Te-site Co in alpha-tellurium(IV) oxide (1 in 8) was studied in hybrid DFT (HSE06), where its theoretical energy gap between occupied and unoccupied states equals 1.205 eV, its net magnetic moment of the simulation cell (spin only) equals 3 μB and its maximum local spin moment equals 2.355 μB.

Within hybrid DFT (HSE06), Na4AgCl5 (C2/m) is found to have a theoretical max. energy gap near E_F of 4.543 eV and a theoretical energy gap between occupied and unoccupied states of 4.543 eV.

monoclinic Sc₆Te₂Se (C2/m) was studied in DFT (PBEsol), where its bulk modulus equals 76 GPa.

orthorhombic La₂Cu₂O₅ (Pbam) was studied in HSE03, where its theoretical electronic band gap equals 0.00 eV.

orthorhombic AgCu₉ (Cmmm) was studied in DFT (r2SCAN), where its enthalpy of formation equals 0.04 eV per atom.

Within DFT (LDA), the (110) surface of CaMgLa2 (P4mm) (13.0 Å film) is found to have a density of electronic states g(E) within roughly 0.2 eV on either side of the Fermi level of 1.243 states/eV per atom.

cubic Co₇Al (Fm-3m) was studied in N12, where its density of electronic states g(E) within roughly 0.4 eV on either side of the Fermi level equals 1.416 states/eV per atom, its spin polarization near E_F equals -57.07 % and its maximum local spin moment equals 1.454 μB.

Sn substituting for Sb in PoSbI (C2/m) (1 in 12) was studied in optB88-vdW (remark: doubtful: it includes the strain energy of another functional's geometry), where its substitution energy E_sub equals 0.02 eV.

A neutral Si monovacancy in trigonal Zr₆FeSi₂ (P31m) (27-atom cell) was studied in DFT (r2SCAN), where its mean outward relaxation of the nearest neighbours around the defect equals 0.050 Å and its maximum host-atom displacement equals 0.117 Å.

BaGa2Al4 (Cmmm) was studied in DFT (LDA), where its cell volume per atom equals 20.2 Å³/atom.

monoclinic Ga₄Al₄AsPSb₆ (Cm) was studied in DFT (PBEsol), where its density of electronic states g(E) within roughly 0.4 eV on either side of the Fermi level equals 0.062 states/eV per atom and its ΔH_mix relative to Ga₂Al₂AsSb₃ (P3m1) and Ga₂Al₂PSb₃ (P3m1) equals -0.393 meV atom⁻¹.

Within DFT (r2SCAN), a neutral Sn-on-Ti antisite in TiTaSn4 (I4/mcm) (24-atom cell, from the pure elements) is found to have an E_form of 1.22 eV.